Computed values

Within harmonic transition-state theory on r2SCAN+rVV10//rev-vdW-DF2, the elementary step TiF₄(ads) + H(ads) → TiF₃(ads) + HF(ads) on C54-TiSi₂(131) (Si/Ti termination, axes a < b < c) (remark: the same calculation in rev-vdW-DF2 missed its lab check on barriers; the saddle is only one stage's, and another may be higher; DFT didn't follow the whole path) is found to have a lg(kf/s⁻¹) at 200 °C, site-normalised, unit coverages of 0.0, a lg(kf/s⁻¹) at 300 °C, site-normalised, unit coverages of 2.5, a lg(kf/s⁻¹) at 400 °C, site-normalised, unit coverages of 4.3 and a log10 of the reverse reaction rate per site in s⁻¹ at unit coverages and 300 °C of 7.3. the reaction CH3CNC(CH2)CH2* → CH2C(CH2)NCCH2* + H* on Co/Si-terminated CoSi2(110) was studied in harmonic transition-state theory on rev-vdW-DF2 (remark: this method missed its lab check on barriers; the surface itself rearranges), where its log₁₀ of the forward rate constant kf (s⁻¹) at 200 °C equals 7.2, its log₁₀ of the forward rate constant kf (s⁻¹) at 300 °C equals 8.2 and its log₁₀ of the forward rate constant kf (s⁻¹) at 400 °C equals 8.8. Within harmonic transition-state theory on rev-vdW-DF2, the reaction Rh(acac)(cod)* + O* → Rh(cyclo[CH2CH2CHCHCH2CHCHCH])(acac)* + OH* on Rh(111) precovered with 7.6 O per nm² (1.57 nm² cell, acac: acetylacetonate, cod: 1,5-cyclooctadiene) (remark: this method missed its lab check on clean surfaces' barriers; the layer rearranges into a higher form than its reference, and a lower one may exist; the layer has a lower arrangement that the search missed; the search may have missed a lower arrangement of the layer; may be too fast, as any rise to the separated fragments isn't counted) is found to have a lg(kf/s⁻¹) at 200 °C, site-normalised, unit coverages of -5.7, a lg(kf/s⁻¹) at 300 °C, site-normalised, unit coverages of -2.6 and a lg(kf/s⁻¹) at 400 °C, site-normalised, unit coverages of -0.4. Al(CH₃)Cl₂(ads) → AlCl₂(ads) + CH₃(ads) on NiAl(100) with Al termination was studied in harmonic transition-state theory on r2SCAN+rVV10//rev-vdW-DF2 (remark: the same calculation in rev-vdW-DF2 missed its lab check on barriers), where its log₁₀ of the forward rate constant kf (s⁻¹) at 200 °C equals 5.7, its log₁₀ of the forward rate constant kf (s⁻¹) at 300 °C equals 6.8, its log₁₀ of the forward rate constant kf (s⁻¹) at 400 °C equals 7.6, its log10 of the reverse reaction rate per site in s⁻¹ at unit coverages and 300 °C equals 7.8 and its common logarithm of the reaction probability per molecule striking the surface from the gas at 300 °C equals 0.0. Within harmonic transition-state theory on rev-vdW-DF2, O₂* → 2 O* on CH₂CHCH₂-precovered Ir(211) (1.8 CH₂CHCH₂/nm²) (slab cell with a surface area of 1.09 nm²) (remark: this method missed its lab check on clean surfaces' barriers; no saddle was found on the path) is found to have a log₁₀ of the forward rate constant kf (s⁻¹) at 200 °C of 13.0, a log₁₀ of the forward rate constant kf (s⁻¹) at 300 °C of 13.1, a log₁₀ of the forward rate constant kf (s⁻¹) at 400 °C of 13.1 and a log10 of the reverse reaction rate per site in s⁻¹ at unit coverages and 300 °C of -8.3. Within harmonic transition-state theory on r2SCAN+rVV10//rev-vdW-DF2, the reaction MoBr₄* + B* → MoBr₃* + BBr* on Mo(110) precovered with 23.2 B per nm² (slab cell with a surface area of 1.12 nm²) (remark: the same calculation in rev-vdW-DF2 missed its lab check on clean surfaces' barriers; the path may rise further; only an estimate, as no saddle converged; may be too fast, as any rise to the separated fragments isn't counted) is found to have a lg(kf/s⁻¹) at 200 °C, site-normalised, unit coverages of 5.2, a lg(kf/s⁻¹) at 300 °C, site-normalised, unit coverages of 6.4 and a lg(kf/s⁻¹) at 400 °C, site-normalised, unit coverages of 7.3. the reaction Ru(Me-amd)2(CO)2* → Ru(Me-amd)(CO)2* + Me-amd* on Al-terminated RuAl(100) precovered with 4.3 C2H5 per nm² (1.61 nm² cell, Me-amd: N,N'-dimethylacetamidinate) was studied in harmonic transition-state theory on RPBE//rev-vdW-DF2 (remark: the barrier may be too high, as the path starts above the reactants' lowest state; only an estimate, as no saddle converged; may be too fast, as any rise to the separated fragments isn't counted; the reactant is unbound in this method, so this means little), where its log₁₀ of the forward rate constant kf (s⁻¹) at 200 °C equals -27.8, its log₁₀ of the forward rate constant kf (s⁻¹) at 300 °C equals -21.4 and its log₁₀ of the forward rate constant kf (s⁻¹) at 400 °C equals -16.9. Within harmonic transition-state theory on RPBE//rev-vdW-DF2, the reaction SiBrI* → SiBr* + I* on Si-terminated ZrSi2(021) (axes c < a < b) is found to have a log₁₀ of the forward rate constant kf (s⁻¹) at 200 °C of 10.2, a log₁₀ of the forward rate constant kf (s⁻¹) at 300 °C of 10.6, a log₁₀ of the forward rate constant kf (s⁻¹) at 400 °C of 10.9 and a log10 of the reverse reaction rate per site in s⁻¹ at unit coverages and 300 °C of 1.9.